Calculated properties

Within one-shot HSE06 on r²SCAN+rVV10 orbitals and geometries, a substrate-free Hf0.5Zr0.5O2 film 6 cation layers thick, cut parallel to the (100) plane of the antipolar Pbca crystal (10.0 x 5.2 x 5.1 Å reference cell for hkl, interleaved Hf and Zr planes, top and bottom surfaces each with 3 H2O adsorbed per 27 Å² cell) (remark: this method missed its lab check; some molecules are loosely bound and turn easily; sensitive to the arrangement of H; the k-mesh can miss a band edge) is found to have an ionisation energy from the bulk band edge (mean of both faces) of 7.27 eV.
Within DFT-r2SCAN, Na substituting for Zn paired with Ag substituting for Zn in zinc-blende ZnS (F-43m, No. 216) (most favourable atomic arrangement for each defect charge) (remark: not checked against measurements) is found to have a minimum principal component of the elastic dipole tensor for q = 0 (positive = expansive) of 3.4 eV, an intermediate principal elastic dipole component, charge 0 (sign convention: positive = expansive) of 12.7 eV and a largest principal value of the elastic dipole tensor in charge state 0 (positive for lattice expansion) of 14.2 eV.
Within RPBE, Si diffusion along the coincidence interface of Rh(111) with O-terminated α-quartz SiO2(0001) (matched at 13:4 surface cells, rotated by 13.9°, SiO2 strained by -1.5% and -1.5%) (remark: the same calculation in r2SCAN missed its lab check; an idealized interface; metastable, as the host can rebuild around the defect; may depend on the cell's width) is found to have an Em of the Si interstitial/interstitialcy along [-101] of 1.45 eV and an Em of the Si interstitial/interstitialcy along [1-21] of 1.45 eV.
Within CCSD(T)//ωB97X-D3(BJ), the gas-phase dissociation LaCl2(OEt) → LaCl(OEt) + Cl (remark: not checked against measurements) is found to have a BDE(0 K) of 5.26 eV.
Within DFT (LDA), polar orthorhombic (Pca21) HfO2 with Y on 6.25% of the cation sites and H on 3.12% of the anion sites (stress-free, one quasi-random Hf30Y2O62H2 cell, single domain, axis 1 the long one and 3 along the polarization as counted from fluorite) (remark: not checked against measurements) is found to have a d33 piezoelectric coefficient of -2.6 pm/V, a d31 piezoelectric coefficient of -1.1 pm/V, a d32 piezoelectric coefficient of -1.9 pm/V, a d15 piezoelectric coefficient of -1.2 pm/V, a d24 piezoelectric coefficient of 7.2 pm/V and an effective piezoelectric coefficient d33,f of a clamped film along c of -3.64 pm/V.
Within DFT-r2SCAN, a regular O atom near the interface of amorphous Al2O3 on amorphous In3GaZn2O8 (2.0 Å into the amorphous Al2O3 from interface 1, total charge +1, reaction: O-H → H on another O, sought towards the channel's middle) (remark: one path at one site in one model; only H's modes are counted; not checked against measurements) is found to have a zero-point energy correction to the forward activation energy, with hydrogen of -0.097 eV, a zero-point energy contribution to the forward reaction barrier for deuterium of -0.068 eV, a ZPE correction to ΔE_rxn with ordinary hydrogen (protium) of 0.036 eV and a zero-point energy correction to the reaction energy, with deuterium of 0.025 eV.
Within r²SCAN ΔSCF, interstitial Li paired with Mg substituting for Si in low quartz (silica) (charge -1, atom: Li with 4 O at 1.86 to 2.06 Å, part of the defect) (remark: such values missed their lab check, which had only other elements) is found to have a Li 1s binding energy minus that of interstitial lithium in charge state +1 of -3.03 eV, an initial-state contribution to the Li 1s core-level shift relative to interstitial Li in charge state +1 of -2.95 eV and a core-hole screening contribution to the Li 1s binding-energy shift with respect to the lithium interstitial with charge +1 of -0.08 eV.
Within transition-state theory on rev-vdW-DF2 with r²SCAN+rVV10's prefactor, a single Na adatom on monolayer MoS2 (remark: the same calculation in r2SCAN+rVV10 missed its lab check on barriers; only a scale, as the barrier is under 3 kT) is found to have a site-to-site jump frequency per path along the easiest direction at 25 °C of 1.5e+11 s⁻¹, a site-to-site jump frequency per path along the easiest direction at 100 °C of 2.7e+11 s⁻¹, a site-to-site jump frequency per path along the easiest direction at 250 °C of 5.1e+11 s⁻¹ and a site-to-site jump frequency per path along the easiest direction at 400 °C of 7.2e+11 s⁻¹.
Within LAK on r²SCAN geometries, an O atom (bonded to 2 In and 1 Ga; to 2 In, 1 Ga and 1 Zn without the defect; 2.61 Å from the defect) at an O vacancy with one H 3.6 Å away (charge -1; as H on metal; the missing O was bonded to 2 In, 1 Ga and 1 Zn; the metals nearest to the vacant site are Zn at 1.8 Å, In at 1.8 Å, Zn at 2.5 Å, In at 2.7 Å and In at 3.5 Å) in amorphous In-Ga-Zn oxide (In:Ga:Zn = 4:1:1) (remark: such values missed their lab check; a learned potential made the glass; it may ionize in a larger cell; metals trap two of the electrons, and in HSE06 such forms are almost never as stable as charge +1) is found to have a ¹⁷O quadrupolar coupling constant C_Q of 4.46 MHz.
Within optB88-vdW//rev-vdW-DF2, the reaction WF6(g) + 3/2 SiH4(g) → W(s) + 3/2 SiF4(g) + 3 H2(g), per W atom deposited (remark: this method missed its lab check, putting depositions too far uphill) is found to have an electronic energy change of the reaction, ΔE of -4.80 eV, a Gibbs free energy of reaction at 200 °C and 1 bar partial pressure of each gas of -5.87 eV, a Gibbs free energy of reaction at 300 °C and 1 bar partial pressure of each gas of -6.08 eV and a Gibbs free energy of reaction at 400 °C and 1 bar partial pressure of each gas of -6.29 eV.
Within DFT-r2SCAN, interstitial Ag in amorphous La2O3 (charge state -1, ground-state site in each structural model, averaged over models) (remark: this method missed its lab check; a learned potential made the glass) is found to have a nearest-neighbor distance of Ag of 2.75 angstrom.
A N-site vacancy paired with Mg substituting for Ga in hexagonal gallium nitride (net magnetization 0 μB (q = +2), 1 μB (q = +1)) was studied in HSE06 + one-dimensional multiphonon theory (remark: one charge is never the lowest (negative U); from an extrapolated curve; other routes probably dominate; such values missed their lab check badly, and real capture can be far faster), where its σn (direct multiphonon, 300 K, q = +2) equals 3.3e-18 cm², its σn (direct multiphonon, 150 K, q = +2) equals 1.5e-19 cm², its σn (direct multiphonon, 450 K, q = +2) equals 3.8e-17 cm², its Cn (300 K, direct multiphonon capture, defect charge q = +2 before capture) equals 8.7e-11 cm³/s and its activation energy of the electron capture cross-section near 300 K, charge state +2 equals 0.15 eV.
An In-site vacancy paired with S substituting for P in ZB indium phosphide (in the q = -2 charge state) was studied in DFT-r2SCAN (remark: such values missed their lab check, which had only other elements; one k-point can split like atoms by about 0.3 eV), where its P 2p binding-energy shift from the defect-free crystal in the initial-state approximation (average of 3 atoms 2.9 Å from the defect center) equals -1.00 eV, its In 3d binding-energy shift from the defect-free crystal in the initial-state approximation (average of 3 atoms 3.2 Å from the defect center) equals -0.13 eV, its In 3d binding-energy shift from the defect-free crystal in the initial-state approximation (average of 2 atoms 4.2 Å from the defect center) equals -0.61 eV, its In 3d binding-energy shift from the defect-free crystal in the initial-state approximation (average of 4 atoms 4.3 Å from the defect center) equals -0.61 eV and its In 3d binding-energy shift from the defect-free crystal in the initial-state approximation (average of 3 atoms 5.1 Å from the defect center) equals -0.64 eV.
A substitutional Zn dopant paired with a substitutional Sn dopant in diamond cubic silicon (most favourable atomic arrangement for each defect charge) was studied in DFT-HSE06, where its lowest of the three principal elastic dipole components, charge -2, Fermi level pinned to the VBM (positive = lattice dilation) equals 7.6 eV, its elastic dipole tensor, middle principal component, q = -2, EF at VBM, positive if the defect expands the lattice equals 8.5 eV and its largest eigenvalue of the defect force-dipole tensor at charge -2, with the Fermi level at the valence band edge (positive when the defect expands the lattice) equals 8.5 eV.
Within RPBE//rev-vdW-DF2, splitting of chemisorbed CH3C(O)CHC(CH2)O into adsorbed CH3CCHC(CH2)O and an oxygen adatom on Al-terminated Ni2Al3(10-11) is found to have a reaction barrier measured from the adsorbed reactant of 0.41 eV.
Within HSE06 ΔSCF on r²SCAN geometries, a substitutional S dopant paired with a substitutional Al dopant in cubic C (carbon) (Fd-3m, No. 227) (charge +1, atom: Al with 6 C at 1.73 to 2.16 Å and 1 S at 2.06 Å, part of the defect) (remark: such values missed their lab check, which had only other elements; one k-point can split like atoms by about 0.3 eV) is found to have an Al 2p core-level binding energy shift relative to substitutional Al on the C site in charge state -1 of 3.36 eV.
Within harmonic transition-state theory on r²SCAN+rVV10//rev-vdW-DF2, the reaction Rh(Me-amd)(CO)2* → Rh(CO)2* + Me-amd* on Rh(111) precovered with 5.1 C2H5 per nm² (1.57 nm² cell, Me-amd: N,N'-dimethylacetamidinate) (remark: the same calculation in rev-vdW-DF2 missed its lab check on clean surfaces' barriers; a ligand is bound by another atom than usual; no saddle, and the path may rise further; the slab's lower magnetic state isn't used; may be too fast, as any rise to the separated fragments isn't counted) is found to have a 200 °C forward rate constant, log10(k/s⁻¹) of -2.8, a 300 °C forward rate constant, log10(k/s⁻¹) of -0.3 and a 400 °C forward rate constant, log10(k/s⁻¹) of 1.5.
Interstitial H paired with Na substituting for Mg in cubic MgO (magnesium oxide) (Fm-3m, No. 225) (charge 0, Cs symmetry, local vibrational mode: the 2nd highest of 3, a bend or wag of H across its bond to O) was studied in HSE06 at r²SCAN's lattice, where its harmonic frequency ω equals 1173 cm⁻¹.
C on O's site next to C on O's site in β-Ga2O3 (C2/m) (charge +1, spin 1/2, on the O site with 3 Ga at a mean 1.91 Å and the O site with 3 Ga at a mean 1.91 Å, about Ci symmetry, nucleus: Ga with 3 O at 1.81 to 1.87 Å and 1 C at 1.97 Å, 1.97 Å from the atom with the most spin, mean of 2 alike) was studied in r²SCAN on HSE06 geometries, where its nuclear quadrupole coupling constant (NQCC) of gallium-69 equals -17.9 MHz and its Voronoi spin population of the atom equals 0.086 electrons.
Within LAK on r²SCAN geometries, an In atom (bonded to 6 O at 2.07 to 2.38 Å) (the lower in coupling of 2 such) in In-Zn-O in the amorphous phase (In:Zn at. ratio 2:1) (no defects, quench #7) (remark: such values missed their lab check, which had only other elements; a learned potential made the glass) is found to have a ¹¹⁵In C_Q of -231 MHz.
Within HSE06 on r²SCAN geometries, an O atom (bonded to 2 In and 2 Zn; 3.74 Å from the defect) at an O vacancy with one H 2.5 Å away (charge -1; as H on metal; the missing O was bonded to 2 In, 1 Ga and 1 Zn; the metals nearest to the vacant site are In at 1.6 Å, Ga at 1.7 Å, Zn at 2.3 Å, In at 2.6 Å and In at 3.5 Å) in amorphous 2:3:1 indium-gallium-zinc oxide (remark: such values missed their lab check; a learned potential made the glass; metals trap two of the electrons, and in HSE06 such forms are almost never as stable as charge +1) is found to have a ¹⁷O quadrupolar coupling constant C_Q of -2.07 MHz.
Within HSE06 on r²SCAN geometries, an O atom (bonded to 2 Ga and 1 Zn; 2.77 Å from the defect) at an O vacancy (charge +2; the missing O was bonded to 2 Ga and 1 Zn; nearest metals Ga at 1.9 Å, Ga at 2.2 Å, Zn at 2.5 Å, Ga at 3.4 Å and Ga at 3.5 Å) in amorphous Ga-Zn oxide (Ga:Zn = 2:1) (remark: such values missed their lab check; a learned potential made the glass) is found to have a ¹⁷O quadrupolar coupling constant C_Q of 4.94 MHz.
The close-packed A-type ledge, whose riser is a square microfacet, on the (111) face (titanium termination) of cubic TiN (titanium nitride) (Fm-3m, No. 225) (single-layer height, without reconstruction) was studied in RPBE on rescaled PBEsol geometries (remark: not checked against measurements; a single point with large forces left, so relaxing it would change the energy; the unreconstructed terrace may be unstable against steps; not resolved from the numerical error), where its step-step interaction coefficient A (energy per unit length A/w², terrace width w) equals -386 meV Å.
Li substituting for Al in wurtzite aluminum nitride (charge +1, spin 3/2, about C3v symmetry, nucleus: Al with 4 N at 1.87 to 1.91 Å, 3.14 Å from the atom with the most spin, mean of 3 alike) was studied in DFT-HSE06 (remark: the isotropic part lacks core polarization), where its ²⁷Al Fermi contact coupling A_iso equals -2.26 MHz and its axial part b of the aluminum-27 hyperfine interaction (A∥ = A_iso + 2b) equals 0.34 MHz.
Within transition-state theory on RPBE with PBEsol's prefactor, a single Zr adatom at a type-A step edge (square microfacet) of Hf(0001) (remark: the same calculation in r2SCAN+rVV10 missed its lab check on barriers; the slab's magnetism may be an artefact) is found to have a rate constant k(25 °C) per path for hops along the step's lower edge of 180 s⁻¹, a rate constant k(100 °C) per path for hops along the step's lower edge of 21000 s⁻¹, a rate constant k(250 °C) per path for hops along the step's lower edge of 4.6e+06 s⁻¹ and a rate constant k(400 °C) per path for hops along the step's lower edge of 9.2e+07 s⁻¹.
Within ωB97M-V//ωB97X-D3(BJ), the gas-phase dissociation MoCl5(NiPr2)⁺ (rearranged) → MoCl5 + NiPr2⁺ (rearranged) (remark: not checked against measurements; the ion is at best metastable) is found to have a dissociation energy D_0 of -2.63 eV.
Within rev-vdW-DF2, the band of the C-C stretch of CH2 bonded to C and Ru (mixed with the umbrella of CH3 bonded to C; scissor of CH2 bonded to C and Ru; the higher in wavenumber of 2 such; one mode per cell) at the reacting site after the step Ru(dmbd)(CO)3 → Ru(dmbd)(CO)2* + CO (dmbd = 2,3-dimethylbutadiene) on β-Si3N4(0001) with NH2 and NH coverages of 6.0 and 6.0 nm⁻² (computational cell 1.5 nm² in area) (remark: not checked against measurements; the product may have lower forms) is found to have an IR intensity per cell with the field normal to the surface of 0.1 km/mol.
an O vacancy near the interface of an amorphous HfO2 layer on a WS2 monolayer (3.2 Å into the amorphous HfO2 from interface 1, total charge 0, reaction: among the atoms of the O vacancy + H2, a step that breaks Hf-H and forms Hf-H) was studied in HISS (remark: one path at one site in one model; a more direct path may be much lower; a doubtful saddle; no saddle lies above both ends; not checked against measurements), where its transition-state energy relative to the isolated neutral site and gas-phase H2 equals -0.26 eV.
An O atom (bonded to 1 In, 1 Ga and 1 Zn; 3.22 Å from the defect) at interstitial H (charge -1; as H on metal; nearest metals Zn at 1.8 Å, In at 2.0 Å, Zn at 2.0 Å, Ga at 3.1 Å and Zn at 3.6 Å) in amorphous 1:3:2 indium-gallium-zinc oxide was studied in LAK on r²SCAN geometries (remark: such values missed their lab check; a learned potential made the glass; usually not the lowest form at this charge; includes a lasting rearrangement of the glass), where its ¹⁷O quadrupolar coupling constant C_Q equals 4.69 MHz.
substitutional Ga on the As site near the interface of Al2O3 on In0.5Ga0.5As(110) (0.7 Å into the In0.5Ga0.5As from interface 1, the upper (110) face of In0.5Ga0.5As against Al2O3, at a site bonded to 1 Al + 2 Ga + 1 In) was studied in DFT-r2SCAN (remark: one site in one model; includes a wider rearrangement of the stack; the same calculation in HSE06 missed its lab check), where its effective correlation energy U_eff at charge state +1 equals 0.20 eV and its effective correlation energy U_eff at charge state 0 equals 2.35 eV.
an As dangling bond (backed by two Ga and one As) with Se in place of the As near the interface of Al2O3 on As-terminated GaAs(001) (bottom As-terminated (001) GaAs/Al2O3 interface #2, site 1.2 Å into GaAs) was studied in DFT-HSE06 (remark: one site in one model), where its net magnetic moment (spin only) in charge state -2 equals 0.00 Bohr magnetons, its closest-neighbor bond length of the Se atom, to Ga, charge state -2 equals 2.422 angstrom and its intrinsic atomic orbital charge, Se atom, q = -2 equals -0.23 e.
Within HSE06 ΔSCF on r²SCAN+rVV10 geometries, a C atom (bonded to 3 H and N; one of 10 alike) of intact adsorbed Ta(NMe2)5 on amorphous Al2O3 with a surface OH density of 7.2 nm⁻² (0.45 nm⁻² coverage) (remark: not checked against measurements; one small patch, and a learned potential made the glass; the surface is metastable, as it has a lower form; partly dissociated, with a bond stretched by over 18%; at best metastable, as a reacted form is lower; a bond of the surface opens) is found to have a C 1s BE shift, ref. C bonded to 3 H and N in gaseous Ta(NMe2)5 of -0.37 eV.